Computed values

[r²SCAN] SnNb₂O₆ (tin niobate) (No. 15), (001)-oriented surface, O termination above O and O: surface formation energy = 0.8 J m⁻²
[r²SCAN] Y12Ni6Pb (Im-3), (110) surface, ending in YNi over 2 Y: E_vac − EF = 3.3 eV
[r²SCAN] (10-10) TmMnGe surface (No. 189), Tm termination above Ge: E_vac − EF = 2.9 eV
[r²SCAN] (001) La₃NS₃ surface (No. 62), half a layer of S termination above S, from the bulk band edges: electron affinity χ = 3.9 eV
[HSE06] InP (indium(III) phosphide), indium-vacancy-assisted migration of indium-site gallium, q=-3: 3D migration barrier = 2.33 eV, energy of the highest-lying transition state in which the impurity atom moves = 2.33 eV
[r2SCAN+rVV10] (01-1) C₂₈H₂₈Cu₂I₂N₆S₂ surface (No. 2), 2 H (out of C₂H₂) termination above 2 C (out of C₂H₂) and C₂H₂, from the bulk band edges: electron affinity χ = 2.9 eV
[r2SCAN+rVV10 with HSE06 band edges] InAsS₄ (No. 82), sulfur-site fluorine, in the growth regime where the defect forms most readily: charge-state +1 formation energy (EF at the VB maximum) = -0.11 eV, charge-state 0 formation energy (EF at the VB maximum) = 1.23 eV, charge-state -1 formation energy (EF at the VB maximum) = 2.71 eV
[r²SCAN] α-MgPd3 (I4/mmm), (001) surface, ending in 2 Pd over MgPd: E_vac − EF = 4.9 eV
[r2SCAN+rVV10] Hg2CdSeS2 (Cmc21), (110) surface, ending in HgCdSeS over Hg2S2: direction-averaged surface stress (tensile positive) = 0.3 N/m
[r2SCAN+rVV10 with HSE06 band edges] ordered GeSe₀.₇₅S₀.₂₅ (No. 2), sulfur-site vacancy: ZPL position for hole capture by a center of charge -1 = 0.81 eV, structural relaxation energy after a defect of charge -1 captures a hole = 0.38 eV, average phonon energy ⟨ħω⟩ for hole trapping at a defect of charge -1 = 12 meV, lower bound on the electron–phonon coupling strength (Huang–Rhys S) for hole capture at defect charge -1 = 31.5, classical hole capture barrier (q = -1) = 0.12 eV, PL band maximum ħω_max for radiative capture of a VBM hole in charge state -1 = 0.43 eV
[HSE06] c-indium sesquioxide, indium-site tungsten neighboring hydrogen in an interstitial position (remark: shallow levels aren't counted): highest stable charge state q_max = 4 e, lowest stable q = 3 e
[HSE06] ScPSe₃S (No. 2), hydrogen in an interstitial position: ε(1+/1-) − Ev = 1.42 eV, Ec − ε(1+/1-) = 0.58 eV